DFT results

formula	system	method	remark	H binding energy relative to interstitial H 5.0 Å into a-SiO₂, positive if bound, EF at the VBM of a-InGaZnO₄ [eV]
H-decorated O vacancy near the interface of amorphous SiO₂ on amorphous InGaZnO₄ (interface model 2)	0.5 Å deep in a-SiO₂, measured from interface 2	HSE06	one site in one model; includes a wider rearrangement of the stack; the passivant doesn't stay bonded at the defect; its depth differs with its charge; not checked against measurements	0.81